First-principles data

| Compound | Symmetry | Case | Functional | Remark | Result |
|---|---|---|---|---|---|
| cadmium metastannate (CdSnO3) | R32 | neutral V_Sn, 30 atoms/cell | r2SCAN | - | net spin magnetization integrated over the cell 4 μ_B; largest atomic spin magnetic moment 0.520 μ_B |
| In4P2AsSb | R3m | Ge_In (next to 3 P and 1 Sb), site fraction 1/16 | PBE | doubtful | net spin magnetization integrated over the cell 0.260 μ_B; largest atomic spin magnetic moment 0.033 μ_B |
| epsilon-molybdenum trioxide | - | N_O (site 2 of 3), site fraction 1/24 | r2SCAN | - | net spin magnetization integrated over the cell 1 μ_B; largest atomic spin magnetic moment 0.621 μ_B |
| GeSi3O8 | P2/m | neutral V_Si (site 1 of 2), 48 atoms/cell | HSE06 | - | net spin magnetization integrated over the cell 4 μ_B; largest atomic spin magnetic moment 0.542 μ_B |
| chalcopyrite silver gallium sulfide | I-42d | As_S, site fraction 1/16 | PBEsol | - | net spin magnetization integrated over the cell 1 μ_B; largest atomic spin magnetic moment 0.189 μ_B |
| In3AlS6 | R3 | Hg_In (site 1 of 3), site fraction 1/9 | LDA | doubtful: the moment doesn't fit the electron count, so bands are partly filled on this k-mesh | net spin magnetization integrated over the cell 0.672 μ_B; largest atomic spin magnetic moment 0.154 μ_B |
| NbNiSi | F-43m | Fe_Nb, site fraction 1/8 | r2SCAN | - | net spin magnetization integrated over the cell 4.764 μ_B; largest atomic spin magnetic moment 3.181 μ_B |
| cubic K2Sn2O3 | - | neutral K_i, 28 atoms/cell | WC | doubtful | net spin magnetization integrated over the cell 0.075 μ_B; largest atomic spin magnetic moment 0.011 μ_B |
| Na2Li2Ba3SrH12 | P-4m2 | Mg_Li, site fraction 1/4 | PBE | doubtful | net spin magnetization integrated over the cell 0.330 μ_B; largest atomic spin magnetic moment 0.019 μ_B |
| AlBNP | P3m1 | neutral V_B, 36 atoms/cell | LDA | doubtful | net spin magnetization integrated over the cell 0.000 μ_B; largest atomic spin magnetic moment 0.000 μ_B |
| YScTa2O8 | P2 | N substituting for O (next to 1 Ta), 1 in 16 | PBE | - | net spin magnetization integrated over the cell 1 μ_B |
| ZnAl6SnN8 | Pm | O_N (site 4 of 6), site fraction 1/16 | PBE+D3 | - | net spin magnetization integrated over the cell 0.926 μ_B; largest atomic spin magnetic moment 0.290 μ_B |